rev-vdW-DF2 predicts that HCOOH adsorbed on the Ir(111) surface precovered with 11.6 × 10^14 F atoms/cm² (1.03 nm² surface supercell) has a shortest O–Ir bond length between adsorbate and surface of 2.11 Å, a longest intra-adsorbate O-C bond length of 1.27 Å, a C-H bond length of the adsorbed species of 1.10 Å and an O-H bond length of the adsorbed species of 1.02 Å.